First-principles data

At the SG4 level, CuAg3Nb4O12 (space group P1) (remark: doubtful) shows a harmonic average of the effective mass of holes over crystal directions of 4.431 m0.
According to DFT-r2SCAN, Sc2Ga3AlN6 (space group No. 12) (remark: doubtful) has a harmonic average of the effective mass of holes over crystal directions of 1.035 m0.
According to r2SCAN+D3(BJ), a sheet of HgGaTeI (space group P3m1) (1 layer) (remark: doubtful) has a harmonic average of the effective mass of holes over crystal directions of 0.550 m0.
At the r2SCAN+rVV10 level, Mo3S2SeTe3 (space group No. 8) shows a harmonic average of the effective mass of holes over crystal directions of 1.149 m0.
According to DFT-r2SCAN, Sc3Cu3SeS5 (space group No. 157) has a harmonic average of the effective mass of holes over crystal directions of 0.607 m0, a polycrystalline shear modulus in the Voigt-Reuss-Hill approximation of 38.61 GPa, a VRH Young's modulus of 101.1 GPa, a ScCuSe2–ScCuS2 mixing energy (P3m1 endmembers as reference) of 2.784 meV atom⁻¹, a ν_H of 0.309 and an aggregate compressional wave velocity V_P of 5.769 km s⁻¹.
At the SOGGA level, Na5AuBr3Cl (space group No. 8) shows a harmonic average of the effective mass of holes over crystal directions of 1.258 m0 and a Na5AuCl4–Na5AuBr4 mixing energy (C2/m endmembers as reference) of 2.040 meV atom⁻¹.
According to r2SCAN+D3(BJ), an isolated sheet of Cu2SnCl6 (space group No. 146) (1-layer slab) has a harmonic average of the effective mass of holes over crystal directions of 1.831 m0.
At the r2SCAN-L level, ScBi2SbSe6 (space group No. 8) shows a harmonic average of the effective mass of holes over crystal directions of 0.691 m0.
At the DFT (LDA) level, Na4Ag2SbBi (space group Amm2) shows a harmonic average of the effective mass of holes over crystal directions of 0.319 m0.
According to r2SCAN+D3(BJ), BeS (space group No. 164) has a harmonic average of the effective mass of holes over crystal directions of 0.806 m0, a polycrystalline shear modulus in the Voigt-Reuss-Hill approximation of 25.20 GPa, a VRH Young's modulus of 63.55 GPa, an elastic tensor component C11 of 174.4 GPa, an elastic tensor component C12 of 49.70 GPa and an elastic tensor component C13 of 6.21 GPa.
At the DFT-r2SCAN level, Ba2InGaO5 (space group No. 8) shows a harmonic average of the effective mass of holes over crystal directions of 3.283 m0 and a Ba2In2O5–Ba2Ga2O5 mixing energy (C2/m endmembers as reference) of 18.15 meV atom⁻¹.
At the DFT (LDA) level, GeBiSbTe4 (space group No. 6) (remark: doubtful: the gap is so narrow that the bands may be inverted) shows a harmonic average of the effective mass of holes over crystal directions of 0.397 m0.